DFT results

YbHF in #129 by r2SCAN meta-GGA => total magnetic moment per atom 0.00 Bohr magnetons per atom